| compound | symmetry | case | method | remark | result |
|---|---|---|---|---|---|
| hydroxylated (0001) slab of wurtzite ZnO (bridging OH: 5.6 nm⁻²) | - | surface O atom (bonded to 2 H and Zn; donating an H bond to O, donating an H bond to S; 0.6 Å above the adsorbate-free surface's top heavy atom) beside reacted EtSH (split into C2H5S (on Zn) and H (on O)), θ = 0.92 nm⁻² | HSE06 ΔSCF on r²SCAN+rVV10 geometries | its lab check passed, but had no case like this; the slab has an unscreened polarization field; the slab's own field lowers the top's lines by roughly 0.2 eV against the substrate's; other products may be lower | O 1s binding energy (referenced to the vacuum level of the adsorbate-free surface, calibrated to one measured line) 535.89 eV; O 1s binding energy shift relative to the substrate peak 2.78 eV |
| a-In-Ga-O (In:Ga = 1:2) containing an F_i defect | - | fluoride site in the -1 state, F–cation distances 1.95 Å (Ga) and 2.13 Å (In), E_F at the CB edge, ref. ½F2 | DD-PBE0 | a learned potential made the glass; not checked against measurements; one site in one model | charged-state formation energy (q = -1) -3.42 eV |
| 4H-SiC | #186 | O_{C}–V_{C}, 4H polytype, charge +1, spin 1/2, on the hexagonal site of C and the quasi-cubic site of C, about Cs symmetry, nucleus: Si with 3 C at 1.87 to 1.91 Å and 1 Si at 2.62 Å, with the most spin, mean of 2 alike | PBEsol on HSE06 geometries | the isotropic part lacks core polarization | isotropic HFCC of ²⁹Si -194 MHz; axial component b of the ²⁹Si hyperfine tensor (A∥ = a + 2b) -26.0 MHz |
| Si4O5N2 in non-crystalline form | - | reaction Si-N + H2O → Si-OH + H-N of one molecule with one Si-N bond, bond with the minimum transition-state energy among those sampled | PBE0-D3(BJ) on r²SCAN+rVV10 geometries | barely checked against measurements; a learned potential made the glass; probably about 0.2 eV too low, to judge by coupled cluster on molecules; the attacked bond doesn't fully break | E_a (from the molecule's lowest state next to the bond) 0.61 eV |
| CH3NC(CH3)O + O → CH3NC(CH2)O + OH reaction with all species adsorbed on Ru(10-11) | - | - | RPBE//rev-vdW-DF2 | not checked against measurements | reaction energy with each species adsorbed separately 0.47 eV |
| non-crystalline HfO2 carrying 6.7 OH per nm² of surface | - | Cl atom (in ClF, which has no bond to the surface; bonded to F) of reacted ClF3 (split into ClF (with no bond to the surface) and 2 × F (on Hf)), θ = 0.84 nm⁻² | PBEsol ΔSCF on r²SCAN+rVV10 geometries | not checked against measurements; one small patch, and a learned potential made the glass; other products may be lower; less sure, as electrons probably drifted into a level that the hole pulls down | XPS chemical shift of Cl 2p3/2 vs. Cl bonded to 3 F in ClF3(g) -7.74 eV |
| amorphous In-Ga-Zn-O (In:Ga:Zn = 10:1:1) | - | O atom (neighbours Ga at 1.88 Å (which has 4 O), In at 2.06 Å (4 O), In at 2.07 Å (5 O)), defect-free quenched configuration #4, spectral broadening 1 eV, measured ZnO peak used as the energy calibration standard | LAK with a full core hole on r²SCAN geometries | not checked against measurements; a learned potential made the glass | oxygen K-edge photoabsorption cross section at peak 1 of 4 1.03 Mb; O K-edge absorption cross section at the 2nd of 4 peaks 0.91 Mb; O K-edge absorption cross section at the 3rd of 4 peaks 0.50 Mb; absolute height of the 4th of 4 oxygen K-edge XAS peaks 0.35 Mb |
| pyridine adsorbed on amorphous SiO2 with 4.1 F per nm² | - | adsorbed as the whole molecule, 0.69 per square nanometre | r²SCAN+rVV10 | one small patch, and a learned potential made the glass; the surface is metastable, as it has a lower form | net Bader charge of the adsorbate 0.08 e; change in vacuum level on adsorption -1.17 eV |
| bare NiSi(010), in the setting Pnma, whose b is the shortest axis | - | surface Si atom (bonded to 4 Ni and Si, and to O of the adsorbate; level with the adsorbate-free surface's top heavy atom) beside intact adsorbed H2O, coverage 0.89 per nm² | RPBE ΔSCF on r²SCAN+rVV10 geometries | its lab check passed, but had no case like this; the thin slab distorts; the surface is metastable, as it has a lower form | binding energy of the Si 2p3/2 photoemission line (zero at the Fermi level, calibrated using one measured line) 100.11 eV; Si 2p3/2 binding energy shift relative to the substrate peak 0.43 eV |
| gas-phase reaction CuCp(CNMe) → CuCp + CNMe | - | CNMe: methyl isocyanide | PBE0-D3(BJ) | - | Cu-C bond length to the leaving ligand in the reactant 1.782 Å; Wiberg-Mayer bond order to the leaving group (total) 0.72; relaxed force constant of the bond that breaks 274 N/m; Σq_Bader over the atoms of the leaving ligand, reactant state -0.01 e; D_e to unrelaxed fragments 231 kJ mol⁻¹ |
| a shorted capacitor of tetragonal (P4mm) PbZr0.5Ti0.5O3 (001) between O-ended RuO2(101) electrodes | - | 11 cation planes thick, ending in PbO, ordered alloy, rutile RuO2 strained to fit the film, single domain | PBEsol on r²SCAN+rVV10 geometries | not checked against measurements; the electrode is strained by up to 5.5%; an interface reacted | out-of-plane electric field in the film (negative when opposite to the polarization) -3.4 MV/cm |
| CH3CH2CHC* → CH2CH2CHC* + H* on Rh(211) | - | - | optB88-vdW//rev-vdW-DF2 | not checked against measurements | reaction energy with each species adsorbed separately -0.03 eV |
| amorphous Al2O3 with 7.2 OH per nm² | - | reaction [C2H5O]* + Mo(PhEt)2 → [C2H5O]Mo(PhEt)* + PhEt (Mo(PhEt)2 = bis(ethylbenzene)molybdenum) at a full inhibitor layer of ethanol (bound by EtOH + OH* → C2H5O* + H2O; 5.4 per nm²), less one molecule per cell,, 1.11 nm² cell | r²SCAN+rVV10 | not checked against measurements; from a constrained structure, not a true saddle; one patch of a glass that a learned potential made; the slab has a lower form; the top may be a constrained point on the way into the layer | ΔE_TS (vs. separated reactants) 2.11 eV |
| TiSi2(001) (Strukturbericht C54, clean surface) | - | N atom (bonded to 2 C, and to Si and Ti of the surface) of intact adsorbed pyridine, θ = 0.64 nm⁻² | r²SCAN on r²SCAN+rVV10 geometries | the thin slab distorts; the surface is metastable, as it has a lower form | N Bader charge (ground state) -1.50 e; atoms-in-molecules (AIM) charge on N with the core vacancy present and its charge counted -1.34 e; number of electrons gained by the adsorbate on core-hole formation from Bader analysis, which overestimates the charge transfer 0.66 |
| electron-induced cleavage of a free InCl(NH2) molecule into neutral InCl, the NH2⁺ fragment ion and 2 outgoing electrons | - | - | CCSD(T)//ωB97X-D3(BJ) | not checked against measurements | thermochemical threshold at 0 K 12.01 eV |
| gaseous TaCl4(OAc) | - | name: (acetato)tetrachlorotantalum | r²SCAN-D4//ωB97X-D3(BJ) | not checked against measurements | first vertical ionization energy 10.27 eV; adiabatic ionization energy 9.78 eV; electron affinity at the fixed neutral geometry 1.90 eV; EA (adiabatic) 2.14 eV; anion vertical electron detachment energy (VEDE) 2.41 eV |
| gaseous GeH3(NH2) | - | name: aminogermane | ωB97X-D3(BJ) | - | shortest distance from the central germanium atom to a ligand hydrogen atom 1.533 Å; maximum centre-to-ligand Ge–H distance 1.544 Å; R_Ge–N 1.843 Å; smallest hydrogen–germanium–hydrogen angle 109 °; largest H–Ge–H bond angle 111 °; smallest H–Ge–N bond angle 107 ° |
| gallium-doped wurtzite Al0.75Sc0.25N (25% of cation sites) | - | cell and ions relaxed to zero stress, single Al24Sc12Ga12N48 SQS cell | DFT-r2SCAN | - | a-axis length 3.236 Å; lattice parameter c 5.089 Å |
| amorphous In-Ga-Zn oxide (In:Ga:Zn = 1:3:6) | - | O atom (neighbours Zn at 1.90 Å (which has 3 O), Ga at 1.92 Å (4 O), Zn at 2.02 Å (4 O); 2.32 Å from the defect) at an O vacancy (charge +1; the missing O was bonded to 1 Ga and 3 Zn; nearest metals Ga at 1.6 Å, Zn at 2.0 Å, Zn at 2.0 Å, Zn at 2.6 Å and Zn at 3.5 Å) | LAK on r²SCAN geometries | a learned potential made the glass; this form is never the stable one in HSE06 | spin-up minus spin-down s-electron count in the atomic PAW sphere 0.006 electrons; on-site p spin magnetisation within the PAW radius 0.057 electrons |
| amorphous In-Ga-Zn oxide (In:Ga:Zn = 4:1:1) | - | O atom (bonded to 2 In and 2 Ga at 1.93 to 2.18 Å), defect-free, quenched sample 3 | LAK on r²SCAN geometries | such values missed their lab check; a learned potential made the glass | ¹⁷O quadrupole coupling C_Q (eQV_zz/h) -3.22 MHz |
| hydroxylated anatase TiO2 (001) facet with 4.7 singly coordinated OH groups per nm² | - | C atom (in C6H19N2Si, which has no bond to the surface; bonded to 3 H and N; C-N 1.46 Å) of reacted SiMe2(NMe2)2 (turned into C6H19N2Si (with H from the slab, with no bond to the surface)), θ = 0.78 nm⁻² | r²SCAN ΔSCF on r²SCAN+rVV10 geometries | its lab check passed, but had no case like this; the real surface's full reconstruction is left out; other products may be lower | C 1s binding energy (referenced to the vacuum level of the adsorbate-free surface, calibrated to one measured line) 291.13 eV |
| dissociation of RhOF into RhF and O in the gas phase | - | - | B2GP-PLYP-D3(BJ)//ωB97X-D3(BJ) | not checked against measurements | 0 K bond dissociation energy 4.33 eV |
| elementary step CH3CH2CH2* + * → CH3CH2CH* + H* on Al3Ti(110) with Al termination | - | - | harmonic transition-state theory on r²SCAN+rVV10//rev-vdW-DF2 | the same calculation in rev-vdW-DF2 missed its lab check on barriers | log10(k_1/s⁻¹), forward step, T = 200 °C 3.9; log10(k_1/s⁻¹), forward step, T = 300 °C 5.4; log10(k_1/s⁻¹), forward step, T = 400 °C 6.5; log10 of the reverse rate constant in s⁻¹ at 300 °C, per site at unit coverages 6.5 |
| OH-terminated amorphous MoO3 (4.1 groups/nm², a model for natively oxidized Mo) relative to OH-terminated amorphous SiO2 (4.1 groups/nm²) | - | initial uptake of (ethylcyclopentadienyl)(pyrrolyl)ruthenium with no inhibitor, precursor supplied at 10 Pa | transition-state theory on rev-vdW-DF2//r²SCAN+rVV10 (no better than guessing on published processes) | this method missed its lab check on sticking probabilities; first steps on ideal surfaces, not a film's selectivity; one patch of a glass that a learned potential made; the slab has a lower form; this approach missed its lab check on selectivity; uptake on SiO2 is rough; uptake on oxidised Mo is rough | log₁₀ of the uptake selectivity ratio, oxidized Mo over SiO2, at 250 °C 5.6; log₁₀ of the uptake selectivity ratio, oxidized Mo over SiO2, at 350 °C 4.4 |
| interstitial O at the coincidence interface of B20 CoSi(001) with two sheets of graphene | - | one solute atom per 0.77 nm², matched at 4:15 surface cells, rotated by 15°, graphene strained by 0.8% and -3% | rev-vdW-DF2 | not checked against measurements; an idealized interface, with no sites tried inside the graphene; the interface was relaxed in a higher electronic state | segregation energy of the most favorable segregation site, with respect to an interstitial site in bulk CoSi (negative for binding) -3.44 eV |
| Si3Ge (P-4m2) with As on 12.5% of the Ge sites (1.5×10²¹ cm⁻³) | - | ordered alloy, periodic array of neutral dopants, at the undoped r2SCAN lattice, no spin-orbit coupling | TASK on r²SCAN geometries | not checked against measurements | number of conduction-band electrons per donor 1 |
| an adlayer of atomic Si on Ir(211) | - | 1.09 nm² cell | r²SCAN+rVV10//rev-vdW-DF2 | at best metastable in rev-vdW-DF2 | E_form per adsorbate (mean, 16.4 nm⁻², reference states SiH4(g), H2(g)) -1.09 eV |
| an extra Ge atom in fluorosilicate glass (SiOF) with 7% F | - | Fermi level at mid-gap | DD-PBE0 on r²SCAN geometries | not checked against measurements; the glass is a bond-switching model; no lower charge was tried | energetically favored charge state 1 e |
| gallium-doped wurtzite Al0.75Sc0.25N (16.7% of cation sites) | - | (0001) film, in-plane biaxial strain -1%, a single quasi-random Al28Sc12Ga8N48 configuration | DFT-PBEsol | not checked against measurements | low-frequency dielectric constant for E ⊥ c, clamped cell 9.76; static dielectric constant along c at fixed strain 12.17 |
| h-BN | P63/mmc | interstitial H, at the measured lattice, charge -1, C3v symmetry | DFT-PBEsol | - | H–B bond length at the defect 1.223 Å |
| isolated neutral Ti–V diatomic system | - | lowest-energy electronic solution found | scalar-relativistic r²SCAN | - | energy difference ΔE between the second-lowest and lowest electronic configurations found at a separation of 0.3 Å 0.75 eV; energy difference ΔE between the second-lowest and lowest electronic configurations found at a separation of 0.35 Å 0.79 eV; energy difference ΔE between the second-lowest and lowest electronic configurations found at a separation of 0.4 Å 0.44 eV; energy difference ΔE between the second-lowest and lowest electronic configurations found at a separation of 0.45 Å 0.10 eV; energy difference ΔE between the second-lowest and lowest electronic configurations found at a separation of 0.5 Å 0.26 eV; energy difference ΔE between the second-lowest and lowest electronic configurations found at a separation of 0.9 Å 0.85 eV |
| the reaction COH* → CO* + H* on Sc/Si-terminated ScSi(010) (axes c < a < b) | - | - | rev-vdW-DF2 | not checked against measurements; the program warned about an electronic state | reaction energy with each species adsorbed separately -1.42 eV |